{"compound": "ordered Hf0.5Ti0.5Si2", "space_group": "Amm2, #38", "method": "PET-OMAD-S (machine-learned potential)", "lowest optical phonon at the zone centre (negative if imaginary) [cm⁻¹]": 152.6}
{"compound": "PtAsBr", "space_group": "P3m1", "method": "PBE+D3(BJ)", "shear modulus (Hill average) [GPa]": 18.18, "Young's modulus (Hill average) [GPa]": 46.98, "elastic constant C11 [GPa]": 104.2, "elastic constant C12 [GPa]": 39.43, "elastic constant C13 [GPa]": 27.28, "elastic constant C33 [GPa]": 28.23}